Compound & Case & Method & Remark & Result \\
\hline
Ru(0001)-(2×2) with 0.25 ML of O in hcp sites & S atom (in OS; bonded to O, and to 2 Ru of the surface) of reacted SOCl2 (split into OS (on Ru) and 2 × Cl (on Ru)), coverage = 0.99/nm2 & r2SCAN ΔSCF on r2SCAN+rVV10 geometries & not checked against measurements; other products may be lower & S 2p3/2 core-level shift relative to S bonded to O and 2 Cl in gas-phase SOCl$_2$, with the work function of the adsorbate-free surface added -6.32 eV; initial-state part of the S 2p3/2 shift (relative to S bonded to O and 2 Cl in gaseous SOCl2, after adding the adsorbate-free surface's work function) -2.57 eV; final-state (screening) part of the S 2p3/2 shift (relative to S bonded to O and 2 Cl in gaseous SOCl2, after adding the adsorbate-free surface's work function) -3.75 eV \\
Mo(110), with half a layer of O in threefold hollows (2×1) & S atom (in CH3O3S; bonded to 3 O and C) of reacted MeSO3H (split into CH3O3S (on Mo) and H (on O)), coverage 0.89 per nm² & r2SCAN ΔSCF on r2SCAN+rVV10 geometries & not checked against measurements; other products may be lower & core-level S 2p3/2 binding-energy shift (relative to S bonded to 3 O and C in gaseous MeSO3H, after adding the adsorbate-free surface's work function) -1.07 eV; initial-state part of the S 2p3/2 shift (relative to S bonded to 3 O and C in gaseous MeSO3H, after adding the adsorbate-free surface's work function) 1.46 eV; final-state (screening) part of the S 2p3/2 shift (relative to S bonded to 3 O and C in gaseous MeSO3H, after adding the adsorbate-free surface's work function) -2.53 eV \\
Ir(111) (clean surface) & S atom (bonded to 3 Ir of the surface) of reacted COS (split into CO (on Ir) and S (on Ir)), coverage = 0.98/nm2 & r2SCAN ΔSCF on r2SCAN+rVV10 geometries & not checked against measurements; other products may be lower & chemical shift of the sulfur 2p3/2 binding energy relative to sulfur bonded to carbon in COS vapour, corrected by adding the work function of the adsorbate-free surface -3.14 eV; initial-state term of ΔE$_B$(S 2p3/2) relative to S attached to C in COS gas, after adding the work function Φ of the adsorbate-free surface 1.19 eV; electronic relaxation part of the work-function-corrected sulfur 2p3/2 XPS shift vs. S attached to C in COS vapour (Φ of the adsorbate-free surface added) -4.33 eV \\
surface of dried amorphous SiO$_2$, with exposed Si atoms under strain and 1.4 free OH per square nanometre & S atom (bonded to H and C, and to Si of the surface) of intact adsorbed MeSH, coverage = 0.69/nm2 & HSE06 ΔSCF on r2SCAN+rVV10 geometries & not checked against measurements; one small patch, and a learned potential made the glass; the surface is metastable, as it has a lower form & core-level S 2p3/2 binding-energy shift (relative to S bonded to H and C in gaseous MeSH) 1.77 eV \\
adsorbate-free Si(100) with buckled Si-Si dimers in a p(2×2) arrangement & S atom (bonded to 4 F, and to 2 Si of the surface) of intact adsorbed SF4, coverage = 0.85/nm2 & PBEsol ΔSCF on r2SCAN+rVV10 geometries & not checked against measurements; at best metastable, as a reacted form is lower; less sure, as electrons probably drifted into a level that the hole pulls down & ΔE$_B$(S 2p3/2) relative to S bound to 4 F in SF$_4$(g) -5.14 eV \\